{"compound": "surface reaction MoCl2_ads → MoCl_ads + Cl_ads on single-crystal Mo(110)", "method": "optB88-vdW//rev-vdW-DF2", "remark": "the same calculation in rev-vdW-DF2 missed its lab check", "intrinsic activation energy of the surface step, from the adsorbed reactant [eV]": 0.40}
{"compound": "surface reaction CH2ICHO_ads → CH2ICH_ads + O_ads on single-crystal Ru(0001)", "method": "optB88-vdW//rev-vdW-DF2", "remark": "the same calculation in rev-vdW-DF2 missed its lab check; further bonds break past the saddle", "intrinsic activation energy of the surface step, from the adsorbed reactant [eV]": 1.42, "ETS relative to the gas-phase reactant [eV]": -0.63}
{"compound": "CH3I* → CH3* + I* on Ni/Si-terminated NiSi(111)", "method": "RPBE//rev-vdW-DF2", "intrinsic activation energy of the surface step, from the adsorbed reactant [eV]": 0.76, "ETS relative to the gas-phase reactant [eV]": 0.72}
{"compound": "reaction AlH(N(CH3)2)2* → Al(N(CH3)2)2* + H* on Al/Ni-terminated NiAl(110)", "method": "optB88-vdW//rev-vdW-DF2", "remark": "the same calculation in rev-vdW-DF2 missed its lab check", "intrinsic activation energy of the surface step, from the adsorbed reactant [eV]": 0.23, "ETS relative to the gas-phase reactant [eV]": -2.42}
{"compound": "the reaction NHN* → N2* + H* on Rh(211)", "method": "RPBE//rev-vdW-DF2", "remark": "the barrier may be far too high, as the path may not begin at the reactant's lowest pose", "intrinsic activation energy of the surface step, from the adsorbed reactant [eV]": 0.63}
{"compound": "reaction Al(hfac)I2* → Al(hfac)I* + I* on Al-terminated θ-CuAl2(001)", "system": "hfac: hexafluoroacetylacetonate", "method": "optB88-vdW//rev-vdW-DF2", "remark": "the same calculation in rev-vdW-DF2 missed its lab check; an adsorbate has partly split; an earlier saddle may be higher; the top lies below the separated reactants or products", "intrinsic activation energy of the surface step, from the adsorbed reactant [eV]": -0.02}
{"compound": "the reaction Al(CH3CH(CH2)CH3)2(CH3CH(CH3)O)* → Al(CH3CH(CH2)CH3)2* + CH3CH(CH3)O* on Al-terminated γ-TiAl(110)", "method": "RPBE//rev-vdW-DF2", "intrinsic activation energy of the surface step, from the adsorbed reactant [eV]": 0.68, "ETS relative to the gas-phase reactant [eV]": 0.39}
{"compound": "splitting of Rh(CH2CHCH2)(CO)* into Rh(CO)* + CH2CHCH2* on the mixed aluminum/rhodium-terminated RhAl(110) surface", "method": "RPBE//rev-vdW-DF2", "remark": "close to its periodic image, so may depend on the cell's size", "intrinsic activation energy of the surface step, from the adsorbed reactant [eV]": 1.29}
{"compound": "surface reaction SiH2(a) → SiH(a) + H(a) on the Si termination of HfSi(210) (unit cell axes b < c < a)", "method": "RPBE//rev-vdW-DF2", "intrinsic activation energy of the surface step, from the adsorbed reactant [eV]": 0.58}
{"compound": "the reaction SiCl3CH3* → SiCl2CH3* + Cl* on Si-terminated C49-TiSi2(021) (axes a < c < b)", "method": "rev-vdW-DF2", "remark": "this method missed its lab check", "intrinsic activation energy of the surface step, from the adsorbed reactant [eV]": 0.70, "ETS relative to the gas-phase reactant [eV]": 0.31}
{"compound": "bond cleavage in Mo(NH2)I* yielding Mo(NH2)* and I* on the Mo/N-terminated (001) facet of β-phase Mo2N", "method": "RPBE//rev-vdW-DF2", "remark": "the program warned about an electronic state", "intrinsic activation energy of the surface step, from the adsorbed reactant [eV]": 0.41}
{"compound": "loss of one I atom from adsorbed CoI2 to the surface, forming CoI* and I*, on Si-terminated CoSi2(111)", "method": "r2SCAN+rVV10//rev-vdW-DF2", "remark": "the same calculation in rev-vdW-DF2 missed its lab check", "intrinsic activation energy of the surface step, from the adsorbed reactant [eV]": 0.38}
{"compound": "the reaction Al(C2H5)(acac)* → Al(C2H5)* + acac* on Al-terminated RuAl(100)", "system": "acac: acetylacetonate", "method": "r2SCAN+rVV10//rev-vdW-DF2", "remark": "the same calculation in rev-vdW-DF2 missed its lab check; only an estimate, as no saddle converged", "intrinsic activation energy of the surface step, from the adsorbed reactant [eV]": 2.66}
{"compound": "formation of CN* and H* from adsorbed CNH on (010)-oriented ScSi with Sc/Si surface termination (Miller indices for c < a < b)", "method": "RPBE//rev-vdW-DF2", "intrinsic activation energy of the surface step, from the adsorbed reactant [eV]": 0.93}
{"compound": "the reaction IrCl(CO)* → Ir(CO)* + Cl* on Si-terminated IrSi(011) (axes b < a < c)", "method": "RPBE//rev-vdW-DF2", "intrinsic activation energy of the surface step, from the adsorbed reactant [eV]": 0.38}
{"compound": "surface reaction CH3N(C)CH2CNCH3_ads → CH3N(C)CH2CNCH2_ads + H_ads on single-crystal Ni(111)", "method": "RPBE//rev-vdW-DF2", "intrinsic activation energy of the surface step, from the adsorbed reactant [eV]": 1.35}
{"compound": "the reaction COH* → OH* + C* on Si-terminated Mo5Si3(110)", "method": "RPBE//rev-vdW-DF2", "intrinsic activation energy of the surface step, from the adsorbed reactant [eV]": 1.40}
{"compound": "the reaction Ni(CH3C(O)CHC(CH2)O)(acac)* → Ni(acac)* + CH3C(O)CHC(CH2)O* on Si-terminated NiSi2(111)", "system": "acac: acetylacetonate", "method": "rev-vdW-DF2", "remark": "this method missed its lab check; the barrier may be too low, as DFT didn't follow the whole path; the barrier may be far too high, as the path may not begin at the reactant's lowest pose", "intrinsic activation energy of the surface step, from the adsorbed reactant [eV]": 0.74}
{"compound": "reaction IrO(chd)* → Ir(chd)* + O* on Ir(111)", "system": "chd: 1,3-cyclohexadiene", "method": "RPBE//rev-vdW-DF2", "intrinsic activation energy of the surface step, from the adsorbed reactant [eV]": 0.02}
{"compound": "reaction CH3N(CH3)CH2C(CH2)O(a) → CH3N(CH3)CHC(CH2)O(a) + H(a) on δ-Ni2Si(100), Ni termination, b < a < c axis convention", "method": "r2SCAN+rVV10//rev-vdW-DF2", "remark": "the same calculation in rev-vdW-DF2 missed its lab check", "intrinsic activation energy of the surface step, from the adsorbed reactant [eV]": 1.26}
{"compound": "reaction Ti(CH3CH(CH3)O)2(NH)* → Ti(CH3CH(CH3)OH)(CH3CH(CH3)O)N* on N/Ti-terminated TiN(100)", "method": "RPBE//rev-vdW-DF2", "intrinsic activation energy of the surface step, from the adsorbed reactant [eV]": 1.92}